Relaxed structures from a DFT study of the gas-phase abstraction MoHCp(CO)3 + CH3 → MoCp(CO)3 + CH4

They can include metastable forms and fragments. Learned potentials proposed many of the starting structures.

The reactants' complex (9 C, 9 H, 1 Mo and 3 O atoms, doublet), relaxed in ωB97X-D3(BJ):
22
pbc="F F F"
Mo -0.323 -0.769 0.496
C -1.831 0.369 -0.839
H -2.344 -0.107 -1.674
C -0.6 1.081 -0.911
H 0.016 1.224 -1.798
C -0.306 1.584 0.387
H 0.57 2.172 0.657
C -1.352 1.187 1.266
H -1.421 1.427 2.326
C -2.299 0.435 0.513
H -3.231 0.018 0.892
C 1.035 -1.628 -0.659
O 1.839 -2.079 -1.343
C 0.003 -1.495 2.31
O 0.198 -1.869 3.377
C -1.206 -2.539 0.268
O -1.717 -3.558 0.134
H 1.276 -0.583 1.047
C 2.905 1.287 -1.614
H 2.899 0.549 -2.418
H 3.121 2.335 -1.832
H 2.767 0.958 -0.582
